Simulation summary

Task: estimate the DFT (r2SCAN) result for CaSiN2 (No. 122) (at 15 GPa).
Answer: lowest ω_opt(Γ) (< 0 if imaginary) 217.0 cm-1, direction-averaged optical dielectric constant 4.712, directionally averaged long-wavelength refractive index 2.171 and birefringence n∥ − n⊥ relative to the optic axis -0.072